Calculated properties

crystal	space group	system	functional	remark	specific surface energy [J/m2]
AlSc2	P63/mmc	(0001) slab	DFT (r2SCAN)	-	1.48
Ag2ZnSnTe4	I-4	(114) surface	r2SCAN+rVV10	perhaps lowered by a distortion	0.45
tetraarsenic trisulfide	Pnma	(102) slab	r2SCAN+rVV10	-	0.16
tellurium dibromide	P1	(01-1) slab	r2SCAN+rVV10	-	0.17
CdSbP	I212121	(010) surface	DFT (r2SCAN)	-	0.51
B2MnMo2	P4/mbm	(201) slab	DFT (r2SCAN)	-	3.01
X2-LSO	-	(10-1) slab	DFT (r2SCAN)	-	1.15
Bi7O18Ta3	P1	(001) slab	DFT (r2SCAN)	-	0.60
barite-type calcium sulfate	-	(110) slab	DFT (r2SCAN)	-	0.59
HfN4Y3	Cmmm	(201) slab	DFT (r2SCAN)	-	1.22
double perovskite Ba2InO6Sb	-	(211) slab	DFT (r2SCAN)	-	1.44
BBaS3	P1	(110) slab	DFT (r2SCAN)	-	0.32